First-principles data

Formula, Space group, Case, Functional, Remark, Result
monoclinic Na₂YBiTe₄, No. 10, -, vdW-DF-C09, doubtful, directionally averaged hole effective mass (harmonic mean) 0.354 m₀
rhombohedral BaCaSn₂O₆, No. 155, -, DFT-r2SCAN, -, directionally averaged hole effective mass (harmonic mean) 1.862 m₀
K2CN2, I4/mmm, -, DFT-r2SCAN, doubtful, directionally averaged hole effective mass (harmonic mean) 6.698 m₀
Ge3Sn2S3Te2, Cm, -, DFT-r2SCAN, doubtful, directionally averaged hole effective mass (harmonic mean) 0.099 m₀
orthorhombic C₃H₃BrO₂, No. 36, -, rVV10, doubtful, directionally averaged hole effective mass (harmonic mean) 5.268 m₀
CsScCdCl6, P312, -, DFT-PBEsol, doubtful, directionally averaged hole effective mass (harmonic mean) 6.459 m₀
rhombohedral CBrN, No. 160, -, rVV10, -, directionally averaged hole effective mass (harmonic mean) 1.572 m₀; modulus of rigidity (Hill average) 6.86 GPa; polycrystalline Young's modulus (Hill) 17.67 GPa; C11 15.77 GPa; C12 6.19 GPa
AlGaN2, P3m1, +2.4% uniaxial strain along [11-20], DFT-r2SCAN, -, directionally averaged hole effective mass (harmonic mean) 0.623 m₀; E(ε) − E(0) 5.792 meV/atom; uniaxial stress σ (positive in tension) 7.121 GPa
orthorhombic Cu₂TiSe₂Te, No. 44, +1.5% biaxial strain in the (001) plane, mBJ, -, directionally averaged hole effective mass (harmonic mean) 0.782 m₀
tetragonal Ca₄Zr₃TiO₁₂, No. 123, at 2 GPa, DFT-r2SCAN, -, directionally averaged hole effective mass (harmonic mean) 1.386 m₀
trigonal Li₂TiCl₆, No. 162, -, r2SCAN-L, doubtful, directionally averaged hole effective mass (harmonic mean) 1.740 m₀
monoclinic HfZrMo₄O₁₆, No. 5, -, DFT-PBEsol, doubtful, directionally averaged hole effective mass (harmonic mean) 2.040 m₀